Calculations on a shorted FeCAP made of (111)-oriented Pca21 HfO<sub>2</sub> and (0001)-oriented, molybdenum-terminated MoN electrodes (6 cation layers thick, NiAs-type MoN strained to match the film, abrupt interfaces, single domain, polarization referenced to cubic fluorite) with PBEsol on r2SCAN+rVV10 geometries (remark: not checked against measurements; the electrode is strained by up to 5.9%) yield an out-of-plane electric field in the film (negative if it opposes the polarization) of -0.7 MV/cm.

With r2SCAN+rVV10, we obtain for a short-circuited metal-insulator-metal stack (metal: Pt(111), insulator: wurtzite Al<sub>0.67</sub>Sc<sub>0.33</sub>N(0001)) (8 cation planes thick, ordered alloy with zigzag chains of the rarer cation, at +1% biaxial strain, fcc Pt strained to fit the film, abrupt single-domain model) (remark: not checked against measurements) an out-of-plane electric field in the film (negative if it opposes the polarization) of 1.2 MV/cm.

Calculations on a short-circuited metal-insulator-metal stack (metal: Al(111), insulator: wurtzite Ga<sub>0.67</sub>Sc<sub>0.33</sub>N(0001)) (8 cation planes thick, ordered alloy with zigzag chains of the rarer cation, fcc Al strained to fit the film, single domain) with r2SCAN+rVV10 (remark: not checked against measurements; an electrode reconstructed; an interface reacted) yield an out-of-plane electric field in the film (negative if it opposes the polarization) of 1.5 MV/cm.

Calculations on a wurtzite-type Al<sub>0.67</sub>Sc<sub>0.33</sub>N(0001) capacitor with N-terminated VN(111) electrodes at zero bias (single-domain film of 8 cation layers, zigzag-chain ordering of the minority cation, abrupt interfaces, rocksalt VN coherently strained to the film) with r2SCAN+rVV10 (remark: not checked against measurements; an electrode reconstructed; sensitive to spin) yield an out-of-plane electric field in the film (negative if it opposes the polarization) of -0.3 MV/cm.